DFT results

According to DD-RSH-CAM with spin-orbit coupling, K4Zr5O12 (P-3m1) has a calculated E_gap of 5.94 eV.
At the HSE06+D3 level, P2S3Se3Sn (R3) shows a calculated E_gap of 1.64 eV.
At the r²SCANh level, Mg3In2Se6 (R-3m) shows a calculated E_gap of 1.71 eV.
At the r²SCANh level, Ba16WTe7O40 (P-1) shows a calculated E_gap of 4.36 eV.